{"formula": "baddeleyite-type HfO2", "case": "Re-on-Hf substitution, net spin 2 μB at charge +1 and 3 μB at charge 0", "xc": "r²SCAN + one-dimensional multiphonon theory with HSE06 coupling", "remark": "a lower electronic state was found; the host also self-traps holes; from an extrapolated curve; depends on where the coupling is taken; such values missed their lab check badly, and real capture can be far faster", "hole capture cross-section σp at room temperature via direct multiphonon emission, defect charge q = 0 before capture [cm²]": 1.7e-18}